DFT results

Compound & Case & Theory & Result \\
\hline
charge-compensated Gd-doped tetragonal Hf0.5Zr0.5O2 (P42/nmc) with Gd on 6.25% of cation sites and vacancies on 1.56% of O sites & on a (001) polar-phase template at -3% epitaxial strain, in its own energetically favored orientation, one Hf15Zr15Gd2O63 quasirandom configuration & r2SCAN+rVV10 & mean net Bader charge of Gd 2.22 e; mean net Bader charge of Hf 2.72 e; mean net Bader charge of Zr 2.70 e; mean net Bader charge of O -1.36 e \\
charge-compensated Gd-doped tetragonal ZrO2 (P42/nmc) with Gd on 6.25% of cation sites and vacancies on 1.56% of O sites & on a (001) polar-phase template at +1% epitaxial strain, in its own energetically favored orientation, one Zr30Gd2O63 quasirandom configuration & r2SCAN+rVV10 & mean net Bader charge of Gd 2.22 e; mean net Bader charge of Zr 2.69 e; mean net Bader charge of O -1.35 e \\